Calculated properties

AlIn₇P₂Sb₆ [No. 6]
functional: r2SCAN
atomic volume: 32.0 A^3/atom